hybrid DFT (HSE06) predicts that the (100) surface of V5Al3 (space group I4/mmm) (9.1 Å film) has a vacuum work function of 4.53 eV.
hybrid DFT (HSE06) predicts that a tetragonal ZrTiSi(001) slab (space group I4/mmm) (22.0 Å film) has a vacuum work function of 3.30 eV.
DFT (PBEsol) predicts that a hexagonal MgCuAs(10-10) slab (space group P63mc) (14.2 Å film) has a vacuum work function of 4.63 eV.
DFT (PBEsol) predicts that the (11-20) surface of SrIn5 (space group P6/mmm) (10.3 Å film) has a vacuum work function of 3.61 eV.
DFT (PBEsol) predicts that a rhombohedral Ni3Si4(11-20) slab (space group R-3m) (9.0 Å film) has a vacuum work function of 4.96 eV.
DFT (PBEsol) predicts that the (110) surface of SrPt2In3 (space group Cmcm) (6.7 Å film) has a vacuum work function of 2.40 eV.
DFT (r2SCAN) predicts that a rhombohedral ordered Ba2Si0.5Ge0.5(11-20) slab (space group R-3m) (8.3 Å film) has a vacuum work function of 2.44 eV.
HSE12s predicts that the (311) surface of BaBi3 (space group Pm-3m) (9.1 Å film) has a vacuum work function of 3.25 eV.
DFT (PBEsol) predicts that a cubic CaYAuSn(110) slab (space group F-43m) (10.3 Å film) has a vacuum work function of 3.41 eV.
HSEsol gives the (100) surface of Pd3Sn (space group I4/mmm) (6.1 Å film) (remark: doubtful) a vacuum work function of 4.74 eV.
hybrid DFT (HSE06) gives a sheet of ZrSnTe3S (remark: doubtful: this k-mesh is coarse for a metal) a vacuum work function of 5.32 eV.
HISS gives a tetragonal Fe8Pt(100) slab (space group I4/mmm) (4.3 Å film) a vacuum work function of 3.65 eV.
DFT (PBEsol) gives the (11-20) surface of PtNiAl3 (space group P3m1) (8.2 Å film) a vacuum work function of 4.80 eV.
DFT (PBEsol) predicts that an α-elemental chromium(311) slab (4.7 Å film) (remark: doubtful) has a vacuum work function of 3.98 eV. When Cr (Im-3m) is measured, the work function is 4.6 eV (clean surface).
DFT (r2SCAN) predicts that a (001) slab of Nb (columbium) (about 14 Å thick, with Ti for the outermost Nb) (remark: doubtful) has a vacuum work function of 3.94 eV.
MS0 predicts that the (100) surface of Mg2Au2Ag3 (space group C2/m) (8.8 Å film) has a vacuum work function of 3.55 eV.
DFT (PBEsol) predicts that a tetragonal Nb4VMn5(110) slab (space group P4/mmm) (6.3 Å film) (remark: doubtful) has a vacuum work function of 4.57 eV.
DFT (PBEsol) gives a (010) slab of WSi2C3 (about 14 Å thick (on the ordered crystal's own axes), with Ge for the outermost C) a vacuum work function of 4.49 eV.
DFT (PBEsol) gives the (11-20) surface of Nb2Co3Zn2 (space group R-3m) (10.5 Å film) a vacuum work function of 4.37 eV.
TM predicts that an orthorhombic Ir3Ni(110) slab (space group Pmmm) (8.7 Å film) has a vacuum work function of 5.44 eV.
DFT (r2SCAN) gives a (010) slab of TaMoSi (about 12 Å thick ({100} on the underlying tetragonal axes), with V for the outermost Ta) (remark: doubtful) a vacuum work function of 3.97 eV.
hybrid DFT (HSE06) gives a (100) film of MgHf2Ni2 (about 7 Å thick (on the ordered crystal's own axes)) a vacuum work function of 4.01 eV.
hybrid DFT (HSE06) predicts that a cubic NbW(111) slab (space group Fd-3m) (14.8 Å film) has a vacuum work function of 3.56 eV.
r2SCAN+D3(BJ)-ATM predicts that a hexagonal Sr2Zn6Ga3(10-10) slab (space group P-62m) (20.0 Å film) has a vacuum work function of 3.22 eV.
DFT (PBEsol) gives a tetragonal AuAgIn(110) slab (space group I4mm) (9.0 Å film) a vacuum work function of 4.37 eV.
rev-vdW-DF2 gives a tetragonal RuZn4(110) slab (space group I4/m) (13.2 Å film) a vacuum work function of 3.66 eV.
hybrid DFT (HSE06) predicts that a hexagonal ordered Mg2PdGa0.5Al0.5(11-20) slab (space group P-6m2) (8.8 Å film) has a vacuum work function of 4.23 eV.
hybrid DFT (HSE06) gives the (001) surface of GdScGe (space group I4/mmm) (15.5 Å film) a vacuum work function of 2.72 eV.
DFT (r2SCAN) predicts that an orthorhombic MgRh3In2(010) slab (space group Cmmm) (13.4 Å film) has a vacuum work function of 4.40 eV.
HISS predicts that a tetragonal Y2ScZn(110) slab (space group P4mm) (7.3 Å film) has a vacuum work function of 3.01 eV.
DFT (r2SCAN) predicts that a rhombohedral NiAgCu4Al2(11-20) slab (space group R3m) (10.3 Å film) has a vacuum work function of 4.76 eV.
mBEEF predicts that the (101) surface of CaNi2Cu4 (space group I4/mmm) (11.3 Å film) has a vacuum work function of 4.52 eV.